HSE06 on r2SCAN geometries gives an O atom (bonded to 3 In and 2 Zn; to 3 In and 1 Zn without the defect; 3.98 Å from the defect) at an O vacancy (charge +2; the missing O was bonded to 2 In and 1 Zn; nearest metals In at 2.0 Å, In at 2.1 Å, Zn at 2.3 Å, Ga at 3.1 Å and Zn at 3.2 Å) in InGaZnO4 (amorphous, low density, 5.24 g/cm³) (remark: such values missed their lab check; a learned potential made the glass; includes a lasting rearrangement of the glass) a quadrupole coupling C_Q of ¹⁷O of -0.57 MHz.

HSE06 on r2SCAN geometries predicts that an O atom (bonded to 3 In and 1 Zn; 3.87 Å from the defect) at an O vacancy holding two H (charge +2; as one H on metal and a hydroxyl; the missing O was bonded to 3 In and 1 Ga; nearest metals In at 2.2 Å, In at 2.2 Å, In at 2.3 Å, Ga at 2.4 Å and In at 3.1 Å) in amorphous 4:1:1 indium-gallium-zinc oxide (remark: such values missed their lab check; a learned potential made the glass) has a quadrupole coupling C_Q of ¹⁷O of 1.54 MHz.

r2SCAN gives an O atom (bonded to 1 In and 2 Ga; 3.91 Å from the defect) at interstitial H (charge -1; as a hydroxyl; nearest metals Ga at 2.4 Å, In at 2.6 Å, Ga at 2.9 Å, Ga at 3.0 Å and Ga at 3.1 Å) in amorphous indium gallium oxide with an atomic In:Ga ratio of 1:1 (remark: such values missed their lab check; a learned potential made the glass; metals trap two of the electrons, and in HSE06 such forms are almost never as stable as charge +1; includes a lasting rearrangement of the glass) a quadrupole coupling C_Q of ¹⁷O of 5.53 MHz and a field-gradient asymmetry η of 0.33.

LAK on r2SCAN geometries gives an O atom (bonded to 4 In; 3.37 Å from the defect) at an O vacancy holding one H (charge +1; as H on metal; the missing O was bonded to 3 In and 1 Zn; nearest metals In at 2.1 Å, In at 2.3 Å, Zn at 2.4 Å, In at 2.7 Å and Zn at 3.1 Å) in amorphous 4:2:3 indium-gallium-zinc oxide (remark: such values missed their lab check; a learned potential made the glass) a quadrupole coupling C_Q of ¹⁷O of 2.44 MHz.

r2SCAN gives an O atom (bonded to 1 Ga and 3 Zn; 3.48 Å from the defect) at an O vacancy holding two H (charge +2; as one H on metal and a hydroxyl; the missing O was bonded to 2 Ga and 1 Zn; nearest metals Ga at 1.4 Å, Zn at 1.9 Å, Ga at 2.3 Å, Zn at 3.6 Å and Zn at 3.6 Å) in amorphous Ga-Zn oxide (Ga:Zn = 1:5) (remark: such values missed their lab check; a learned potential made the glass; includes a lasting rearrangement of the glass) a quadrupole coupling C_Q of ¹⁷O of -3.48 MHz and a field-gradient asymmetry η of 0.47.

r2SCAN predicts that an O atom (bonded to 1 Ga and 2 Zn; to 1 Ga and 3 Zn without the defect; 3.51 Å from the defect) at an O vacancy holding one H (charge -1; as H on metal; the missing O was bonded to 4 Zn; nearest metals Zn at 1.5 Å, Zn at 1.7 Å, In at 2.1 Å, Zn at 2.7 Å and Zn at 3.3 Å) in amorphous In-Ga-Zn oxide (In:Ga:Zn = 1:1:4) (remark: such values missed their lab check; a learned potential made the glass; it may ionize in a larger cell; metals trap two of the electrons, and in HSE06 such forms are almost never as stable as charge +1) has a quadrupole coupling C_Q of ¹⁷O of 3.87 MHz and a field-gradient asymmetry η of 0.65.

HSE06 on r2SCAN geometries predicts that an O atom (bonded to 3 Ga at 1.86 to 1.92 Å) in amorphous In-Ga oxide (In:Ga = 1:2) (defect-free, quenched sample 1) (remark: such values missed their lab check; a learned potential made the glass) has a quadrupole coupling C_Q of ¹⁷O of 5.15 MHz.

r2SCAN gives an O atom (bonded to 4 Zn; 3.85 Å from the defect) at interstitial H (charge -1; as a hydroxyl; nearest metals In at 2.3 Å, Zn at 2.4 Å, Zn at 2.6 Å, In at 2.7 Å and Zn at 2.7 Å) in amorphous indium zinc oxide with an atomic In:Zn ratio of 1:3 (remark: such values missed their lab check; a learned potential made the glass; it may ionize in a larger cell; metals trap two of the electrons, and in HSE06 such forms are almost never as stable as charge +1) a quadrupole coupling C_Q of ¹⁷O of -2.24 MHz and a field-gradient asymmetry η of 0.58.

LAK on r2SCAN geometries gives an O atom (bonded to 2 In, 1 Ga and 1 Zn at 1.89 to 2.12 Å) in amorphous In-Ga-Zn oxide (In:Ga:Zn = 5:1:3) (defect-free, quenched sample 3) (remark: such values missed their lab check; a learned potential made the glass; the sign means little, as η is near 1) a quadrupole coupling C_Q of ¹⁷O of -2.42 MHz.

HSE06 on r2SCAN geometries gives an O atom (bonded to 1 In and 2 Ga at 1.82 to 2.09 Å) in amorphous In-Ga-Zn oxide (In:Ga:Zn = 1:3:2) (defect-free, quenched sample 5) (remark: such values missed their lab check; a learned potential made the glass) a quadrupole coupling C_Q of ¹⁷O of 6.30 MHz.

LAK on r2SCAN geometries gives an O atom (bonded to 2 In and 1 Ga; to 3 In and 1 Ga without the defect; 3.64 Å from the defect) at interstitial H (charge -1; as a hydroxyl; nearest metals Zn at 2.2 Å, In at 2.4 Å, In at 2.6 Å, In at 2.7 Å and Ga at 3.0 Å) in amorphous 3:1:2 indium-gallium-zinc oxide (remark: such values missed their lab check; a learned potential made the glass; metals trap two of the electrons, and in HSE06 such forms are almost never as stable as charge +1) a quadrupole coupling C_Q of ¹⁷O of 4.53 MHz.

LAK on r2SCAN geometries gives an O atom (bonded to 1 In and 3 Zn; 3.87 Å from the defect) at interstitial H (charge +1; as a hydroxyl; nearest metals Zn at 2.4 Å, Zn at 2.4 Å, In at 2.5 Å, Zn at 2.8 Å and In at 2.9 Å) in amorphous In-Ga-Zn oxide (In:Ga:Zn = 5:1:6) (remark: such values missed their lab check; a learned potential made the glass) a quadrupole coupling C_Q of ¹⁷O of 1.49 MHz.